DFT results

r2SCAN run on Cs2B4O7 (Fdd2) finished: clamped-ion permittivity ε∞ computed with the r2SCAN functional = 2.46
the learned potential PET-MAD, at its own relaxed structure and not DFT's run on LaAu2Hg3 (P6/mmm) finished: equilibrium volume predicted by a machine-learned interatomic potential = 23.21 Å³/atom, MLIP formation energy (MLIP-relaxed structures) = -0.278 eV/atom, ΔE_MLIP vs. competing phases (all phases MLIP-relaxed) = 178 meV/atom
r2SCAN+rVV10 run on NaAuTe (Pnma) (remark: without LO-TO splitting) finished: maximum zone-center phonon frequency (no LO-TO splitting) = 195 cm-1
HSE06 run on KFeSe2 (I-4m2) finished: calculated smallest valence-to-conduction band separation at the same k-point = 1.79 eV
r2SCAN run on SrMgRhH6 (F-43m) finished: atomic volume = 10.2 Å³/atom
PBEsol run on Nb2BAs (P6_3/mmc) finished: calculated density = 7.75 g cm⁻³, DOS at EF = 0.31 per eV per atom
r2SCAN run on CaAl2Sb2O7 (R32) finished: atomic volume = 15.2 Å³/atom
PBEsol with the coupling to phonons run on RhCuH (P4/mmm) finished: electronic specific heat coefficient γ = 7.74 mJ/(mol K²)